Simulation summary

Calculations on rhombohedral PmCl2F in R3m with r2SCAN+rVV10 yield an effective mass of electrons of 1.20 m0.

With r²SCAN, we obtain for tetragonal ZnCo3Cr2 in P4/mmm a free-carrier plasma frequency of 3.44 eV, an rms band velocity at the Fermi level of 2.95 ×10⁵ m/s, a figure of merit ρ0λ of 13.4 ×10⁻¹⁶ Ω m², a minimum plasma energy ħω_p of 2.06 eV, a max. plasma freq. of 3.95 eV and a ρ0λ along the best axis of 10.3 ×10⁻¹⁶ Ω m².

With r²SCAN, we obtain for CaRh4Ge6 in I-42m a mean Bader atomic volume of calcium of 13.1 Å3, a mean Bader atomic volume of rhodium of 18.2 Å3 and a mean Bader atomic volume of germanium of 17.7 Å3.

With r2SCAN+rVV10, we obtain for orthorhombic UO2Br in Cmcm a bulk modulus K of 51 GPa.

Calculations on PuMnGe in P63/mmc with r²SCAN yield a Pu 6d orbital occupancy per atom of 2.8, a centroid of the occupied Pu 6d PDOS (EF = 0) of -3.16 eV, a Pu 5f orbital occupancy per atom of 5.4, a centroid of the occupied Pu 5f PDOS (EF = 0) of -1.39 eV, a Mn 3d orbital occupancy per atom of 5.5 and a centroid of the occupied Mn 3d PDOS (EF = 0) of -3.36 eV.

With r²SCAN, we obtain for Sc4As3 in I-43d a shortest Sc–As distance of 2.72 Å.

Calculations on NaAg4F7 in P1 with r²SCAN yield a convex hull distance ΔE_hull of 2 meV/atom, an E_coh of 3.11 eV per atom and a calculated density of 5.82 g/cc.

Calculations on trigonal Zn8Zr3Sc in P3m1 with r²SCAN yield a volume per atom of 17 A^3/atom.